Calculated properties

compound	system	functional	remark	result
H-terminated Si(001)-(2×1) stepped surface whose SB step edges are not rebonded	reaction Si2H6(g) + H* → SiH3* + SiH4(g) (exchange with a surface group; the molecule's Si atom gives one of its own H atoms to the leaving group, and takes the surface's) at a surface Si atom at a step's edge, slab model with a 4.73 nm² lateral cell	ωB97M-V//r²SCAN+rVV10	not checked against measurements	activation energy with respect to the adsorbed reactant 1.73 eV; energy of the transition state above the separated reactants 1.34 eV; barrier for the back reaction of the adsorbed products 1.81 eV; effective energy barrier including the desorption step (largest climb from any state to any later state) 1.73 eV
alpha-cristobalite SiO₂ (101) surface, single silanol coverage 4.9 /nm²	reaction O-Hf(C5H5)(NMe2)2* + O3 → O-Hf(NMe2)2(C5H5O3)* (oxidant's insertion; following O-H* + HfCp(NMe2)3 → O-Hf(C5H5)(NMe2)2* + HNMe2; the grafted Hf is bonded to one O of the surface), slab model with a 1.63 nm² lateral cell	rev-vdW-DF2//r²SCAN+rVV10	not checked against measurements; a lower path may exist; a spin crossing wasn't calculated; an electron probably moves on adsorption; its electronic state is in doubt; one determinant describes ozone poorly; the surface has already gained unpaired spins	activation energy with respect to the adsorbed reactant 0.38 eV
H-covered Si(001)-2×1, with its top layer of Ge	reaction H* + H* → H2(g) (recombinative desorption; both atoms leave one Ge atom) with both atoms from the first of two neighbouring top atoms that aren't dimerised (GeH-H and GeH-H), slab model with a 2.36 nm² lateral cell	HSE06-D3(BJ)//r²SCAN+rVV10	r2SCAN+rVV10 missed its lab check on barriers	forward reaction barrier, Ea,fwd 1.73 eV; barrier for the back reaction of the adsorbed products 0.62 eV